Calculated properties

When Pt2TiZrSi4 (space group Pm) is calculated with DFT (PBE), the mean atomic volume is 15.3 Å3/atom.

When Ru3WO8 (space group P2/m) ((001) plane strained biaxially by +4.5%, remaining dimensions unchanged) is calculated with DFT (PBEsol), the E_strain is 71.45 meV atom⁻¹ and the average of the two in-plane principal stresses (tension taken as positive) is 22.17 GPa.

When PbTiO3 (P4mm) is measured, the highest zone-centre phonon is 794 cm⁻¹ (tetragonal, single crystal, A1(LO3) mode, Raman). We ran rev-vdW-DF2 on tetragonal lead titanate (space group P4mm) (remark: without LO-TO splitting) and found that its highest-frequency Γ mode without LO–TO splitting is 644 1/cm.

When In2GaAlSb4 (space group R3m) (+1% biaxial strain in the (0001) plane) is calculated with PET-OMat-S (machine-learned potential), the E_strain is 1.780 meV atom⁻¹ and the average of the two in-plane principal stresses (tension taken as positive) is 0.846 GPa.

When Y2O3 (space group R-3c) is calculated with r2SCAN meta-GGA, the electron effective mass m* is 0.52 m_0.

We ran DFT-LDA on VTiGe2Si2 (space group C2) (remark: doubtful: it includes the strain energy of another functional's geometry) and found that its formation energy from the elements is -0.47 eV/atom.

We ran PBE+D3(BJ) on AgLi3 (space group I4/mmm) and found that its polycrystalline longitudinal elastic wave velocity vl is 3.711 km/s, its transverse elastic wave velocity in the polycrystal is 1.861 km/s and its Debye temperature from elastic wave velocities is 250.0 K.

We ran DFT-LDA on ordered ZrBr2.5Cl1.5 (space group P1) (-1.2% biaxial strain parallel to (010)) and found that its mean atomic volume is 27.8 Å3/atom.

In the lab, unstrained SrTiO3 (perovskite, Pm-3m) shows a static permittivity of 300 (298 K). When SrTiO3 (space group P4mm) (on the lattice of BaTiO3) is calculated with RPBE+U, the total (electronic + ionic) dielectric constant is 138.1.

When TiCl2 (titanium dichloride) (space group P-3m1) (at 0.5 GPa) is calculated with HSE06 hybrid DFT, the largest atomic spin magnetic moment is 0.155 μ_B.

When ordered CdS0.5Se0.5 (space group P3m1) ((0001) plane strained biaxially by +2.25%, remaining dimensions unchanged) is calculated with DFT (PBEsol), the frequency of the lowest Γ-point optical mode (negative values denote imaginary frequencies) is 40.30 1/cm.

When unstrained Ni2CoS4 (spinel, Fd-3m) is measured, the band gap is 0 eV (metallic, no gap). When thiospinel Ni2CoS4 (+2.4% biaxial strain parallel to (001)) is calculated with DFT (PBEsol), the calculated VBM–CBM gap is 0.00 eV.